Computed values

r2SCAN+U gives CuO<sub>6</sub>PtTa (P4<sub>2</sub>nm) a formation energy of -1.59 eV/atom. DFT-r2SCAN gives Ag<sub>2</sub>AlSc (Fm-3m) a formation energy of -0.33 eV/atom. DFT-r2SCAN predicts that Au<sub>2</sub>Pd<sub>4</sub>Sn (P1) has a formation energy of -0.28 eV/atom. DFT-r2SCAN gives Ag<sub>7</sub>SrZn<sub>5</sub> (Imm2) a formation energy of -0.14 eV/atom. DFT-r2SCAN gives Ge<sub>2</sub>PV<sub>6</sub> (P-62m) a formation energy of -0.55 eV/atom. DFT-r2SCAN gives Ca<sub>2</sub>LaRh (Pnma) a formation energy of -0.40 eV/atom. DFT-r2SCAN predicts that Mg3Pd4Ga (I4/mmm) has a formation energy of -0.72 eV/atom. DFT-r2SCAN gives PtRh<sub>6</sub>V (P4/mmm) a formation energy of -0.21 eV/atom.